{"formula": "gas-phase dissociative electron attachment e⁻ + WO2(NMe2) → WO(NMe2) + O⁻", "xc": "CCSD(T)//ωB97X-D3(BJ)", "remark": "not checked against measurements", "thermochemical threshold energy at 0 K [eV]": 6.17}
{"formula": "gas-phase dissociative ionization e⁻ + MoO2Cl(OEt) → MoO2(OEt) + Cl⁺ + 2 e⁻", "xc": "ωB97M-V//ωB97X-D3(BJ)", "remark": "not checked against measurements", "thermochemical threshold energy at 0 K [eV]": 17.19}
{"formula": "H-loss channel forming Si(NiPr2)⁻ in DEA to gaseous SiH(NiPr2)", "xc": "B2GP-PLYP-D3(BJ)//ωB97X-D3(BJ)", "remark": "not checked against measurements; a ground state's spin is unsure", "thermochemical threshold energy at 0 K [eV]": 3.08}
{"formula": "gas-phase dissociative electron attachment e⁻ + InH2(NHMe) → InH(NHMe)⁻ + H", "xc": "ωB97M-V//ωB97X-D3(BJ)", "remark": "not checked against measurements", "thermochemical threshold energy at 0 K [eV]": 1.52}
{"formula": "gas-phase ion-pair formation e⁻ + SiCl(OEt) → Si(OEt)⁺ + Cl⁻ + e⁻", "xc": "B2GP-PLYP-D3(BJ)//ωB97X-D3(BJ)", "remark": "not checked against measurements", "thermochemical threshold energy at 0 K [eV]": 7.11}
{"formula": "dissociative electron attachment to gas-phase MoF5(NCO) producing MoF5⁻ and NCO", "xc": "B2GP-PLYP-D3(BJ)//ωB97X-D3(BJ)", "remark": "not checked against measurements", "thermochemical threshold energy at 0 K [eV]": -0.53}
{"formula": "gas-phase dissociative electron attachment e⁻ + SiMe3(NH2) → SiMe2(NH2) + CH3⁻", "xc": "PBE0-D3(BJ)//ωB97X-D3(BJ)", "remark": "not checked against measurements", "thermochemical threshold energy at 0 K [eV]": 3.81}
{"formula": "gas-phase dissociative ionization e⁻ + BCl2(StBu) → BCl2 + StBu⁺ (rearranged) + 2 e⁻", "xc": "PBE0-D3(BJ)//ωB97X-D3(BJ)", "remark": "not checked against measurements", "thermochemical threshold energy at 0 K [eV]": 10.63}